First-principles data

thermal ALD of Mo3Si on Si-terminated Mo3Si(110) from Mo(CO)6, then Si2H6, doses: 10 Pa for 2 s then 100 Pa for 10 s, with 5 s purges
functional: a mean-field microkinetic model on r2SCAN+rVV10//rev-vdW-DF2 (worse than guessing on published processes)
remark: this model missed its lab check; growth from the precursor alone may be false; the model has no sink for the precursor's carbon, so any that stays limits growth; no growth of Mo3Si; that may be false, as this functional puts deposition too far uphill
net GPC (Mo, 100 °C): 0.00 atoms/nm²
net GPC (Si, 100 °C): 0.00 atoms/nm²
net GPC (Mo, 200 °C): 0.00 atoms/nm²
net GPC (Si, 200 °C): 0.00 atoms/nm²
net GPC (Mo, 300 °C): 0.0092 atoms/nm²
net GPC (Si, 300 °C): 0.018 atoms/nm²

Mo growth on Mo(111) by thermal ALD, half-cycle A: MoCl5, half-cycle B: N2H4, doses: 10 Pa for 2 s then 100 Pa for 10 s, with 5 s purges
functional: a mean-field microkinetic model on optB88-vdW//rev-vdW-DF2 (worse than guessing on published processes)
remark: this model missed its lab check; saturation is unsure, as dense layers rebuild the surface; etching; that may be false, as this functional puts deposition too far uphill
net GPC (Mo, 300 °C): -0.95 atoms/nm²
net GPC (Mo, 400 °C): -1.3 atoms/nm²

MoSi2 thermal ALD with alternating MoCl4 and SiH3N(CH3)2 pulses, MoCl4 first, on Si-terminated tetragonal MoSi2(112), doses: 10 Pa for 2 s then 100 Pa for 10 s, with 5 s purges
functional: a mean-field microkinetic model on rev-vdW-DF2 (worse than guessing on published processes)
remark: this model missed its lab check; some by-products' volatility is assumed; saturation is unsure, as dense layers rebuild the surface; no growth of MoSi2; that may be false, as this functional puts deposition too far uphill
net GPC (Mo, 100 °C): 0.00 atoms/nm²
net GPC (Si, 100 °C): 0.00 atoms/nm²